First-principles data

r2SCAN+rVV10 gives the reaction Ir(MeCp)(chd) → Ir(chd)* + MeCp* (Ir(MeCp)(chd) = (1,3-cyclohexadiene)(methylcyclopentadienyl)iridium) on pristine Ru(0001) (surface cell area 1.01 nm²) (remark: not checked against measurements) a reaction energy (from the separated reactants to the adsorbed products, with the surface annealed) of -4.25 eV.

HSE06-D3(BJ)//r2SCAN+rVV10 gives the reaction OH* + Si(OH)(OtBu)3 → C12H27O4Si* + H2O (Si(OH)(OtBu)3 = tris(tert-butoxy)(hydroxy)silane) at a full inhibitor layer of (dimethylamino)trimethylsilane (bound by SiMe3(NMe2) + H* → SiC3H9* + C2H7N; 2.8 per nm²), less one molecule per cell, on non-crystalline SiO2 with 4.1 surface OH groups per square nanometer (surface cell area 1.45 nm²) (remark: not checked against measurements; one patch of a glass that a learned potential made; the slab has a lower form) a transition-state energy (relative to the separated reactants) of 0.65 eV, an activation barrier (from the adsorbed state) of 1.65 eV, a shift of the transition-state energy by the inhibitor (inhibited less uninhibited surface, each at its best site) of 0.72 eV, a reaction energy (from the separated reactants to the adsorbed products) of 0.08 eV and a reaction energy (from the separated reactants to the separated products) of 0.27 eV.

transition-state theory on r2SCAN+rVV10 gives HfCl4 adsorbed on a full inhibitor layer of butyl(dimethylamino)dimethylsilane (bound by SiMe2(nBu)(NMe2) + H* → SiC6H15* + C2H7N; 2.5 per nm²), less one molecule per cell, on non-crystalline HfO2 with 6.7 surface OH groups per square nanometer (surface cell area 1.19 nm²) (remark: not checked against measurements; one patch of a glass that a learned potential made; with estimated vibrations) a Arrhenius activation energy of molecular desorption (250 °C) of 1.62 eV, a log10 of the prefactor of molecular desorption in s⁻¹ (250 °C) of 17.6, a log10 of the rate constant of molecular desorption in s⁻¹ (150 °C) of -1.8, a log10 of the rate constant of molecular desorption in s⁻¹ (250 °C) of 1.9 and a log10 of the rate constant of molecular desorption in s⁻¹ (350 °C) of 4.4.

optB88-vdW//r2SCAN+rVV10 gives bis(ethylbenzene)molybdenum adsorbed on H/O/TiN(111) with a full O layer on the next-layer N sites and an H:O ratio of 1:3, H sitting on O (surface cell area 1.62 nm²) (remark: not checked against measurements) a molecular adsorption energy (negative if bound) of -1.51 eV.

transition-state theory on HSE06-D3(BJ)//r2SCAN+rVV10 gives the reaction O-H* + Ru(EtCp)2 → O-Ru(EtCp)* + EtCpH (Ru(EtCp)2 = bis(ethylcyclopentadienyl)ruthenium) at a full inhibitor layer of 3-hexyne (bound by hexyne + H* → C6H11*; 2.7 per nm²), less one molecule per cell, on amorphous WO3 with 4.1 OH per nm² (a model of tungsten's native oxide) (1.46 nm² cell, gas at 10 Pa) (remark: not checked against measurements; from a constrained structure, not a true saddle; one patch of a glass that a learned potential made; the separated products may be too high; with estimated vibrations) a log10 of the net rate per site in s⁻¹, ignoring competing reactions (150 °C) of -17.1, a log10 of the net rate per site in s⁻¹, ignoring competing reactions (250 °C) of -14.2 and a log10 of the net rate per site in s⁻¹, ignoring competing reactions (350 °C) of -12.1.

transition-state theory on rev-vdW-DF2//r2SCAN+rVV10 predicts that bis(ethylcyclopentadienyl)ruthenium adsorbed on a full inhibitor layer of (dimethylamino)dimethyl(octyl)silane (bound by SiMe2(nOct)(NMe2) → SiC12H28N* + ½ H2; 1.3 per nm²), less one molecule per cell, on bare Cu(111) (1.48 nm² cell) (remark: not checked against measurements; with estimated vibrations) has a Arrhenius activation energy of molecular desorption (250 °C) of 1.09 eV, a log10 of the rate constant of molecular desorption in s⁻¹ (150 °C) of 5.3, a log10 of the rate constant of molecular desorption in s⁻¹ (250 °C) of 7.8 and a log10 of the rate constant of molecular desorption in s⁻¹ (350 °C) of 9.4.

ωB97M-V//r2SCAN+rVV10 predicts that the reaction Si-H* + Hf(OtBu)4 → Si-Hf(OtBu)3* + tBuOH (Hf(OtBu)4 = tetrakis(tert-butoxo)hafnium) on 4H-SiC(0001) surface with each outermost Si atom capped by a single H (surface cell area 1.56 nm²) (remark: r2SCAN+rVV10 missed its lab check on barriers; from a constrained structure, not a true saddle; on the hexagonally stacked one of this polytype's two terraces) has an activation barrier (from the adsorbed state) of 2.18 eV and a transition-state energy (relative to the separated reactants) of 1.30 eV.

r2SCAN+rVV10 gives the reaction MoOCl4 → MoOCl3* + Cl* at a full inhibitor layer of butanethiol (bound by BuSH → C4H9S* + ½ H2; 6.1 per nm²) on bare W(110) (1.48 nm² cell) (remark: not checked against measurements; the inhibitors move aside, over an unknown barrier; the top may be a constrained point on the way into the layer) a transition-state energy (relative to the separated reactants) of 0.46 eV.